Computed values

Crystal & Space group & Case & Theory & Remark & Result \\
\hline
SnSiO4 & C2221 & P substituting for O (site 1 of 2), 1 in 16 & WC & - & net spin moment of the cell 1 μB; largest spin moment on one atom 0.761 μB \\
Sr$_2$Hf$_2$Pb$_2$Bi & #9 & - & PW91 & - & calculated band gap 0.00 eV \\
WMoS$_3$Se & #156 & substitutional Nb on the W site (Nb$_{W}$), 1 in every 4 substituted & PET-OMat-S (machine-learned potential) & doubtful: it includes the strain energy of another functional's geometry & substitution energy -0.86 eV \\
CsGaTeS & Cc & - & DFT (PBE) & doubtful & mean electron effective mass 1.68 electron masses \\
FePtNi$_6$ & #123 & neutral vacant Fe site (Va$_{Fe}$), pure-element reservoirs, 32-atom supercell & TPSS & doubtful: it includes the strain energy of another functional's geometry & formation energy 2.37 eV \\
SnSi$_2$Ge$_3$ & #156 & substitutional Sb on the Ge site (Sb$_{Ge}$) (next to 4 Si), 1 in every 12 substituted & DFT (PBE) & - & substitution energy 0.72 eV \\
CrPtTe2 & P-3m1 & (11-20) surface, 8.3 Å film & WC & doubtful & spin polarisation near the Fermi level 7.02 % \\
(11-20)-oriented MnFeCo surface & #156 & film 3.6 angstroms in thickness & DFT (LDA) & doubtful & work function 4.80 eV \\